Simulation summary

formula  system  theory  remark  result
a regular As-As bond with added O near the interface of Al2O3 on As-terminated In0.5Ga0.5As(001)  1.2 Å into the In0.5Ga0.5As from interface 1, the upper As-terminated (001) face of In0.5Ga0.5As against Al2O3  TASK  one site in one model; one charge is only metastable; the same calculation in HSE06 missed its lab check  thermodynamic charge transition level ε(+2/+1) referenced to the In0.5Ga0.5As valence band maximum -0.37 eV
near-interface V_As in a pseudomorphic In0.5Ga0.5As/InP(001) heterostructure  depth in In0.5Ga0.5As = 6.6 Å relative to interface 1, first-shell neighbours 2×Ga, 2×In  r2SCAN  one site in one model; one charge is only metastable; the defect moves or rebonds away from this site; not converged with the cell's size; the same calculation in HSE06 missed its lab check  thermodynamic charge transition level ε(-1/-3) referenced to the In0.5Ga0.5As valence band maximum 0.81 eV; thermodynamic charge transition level ε(-2/-3) referenced to the In0.5Ga0.5As valence band maximum 0.75 eV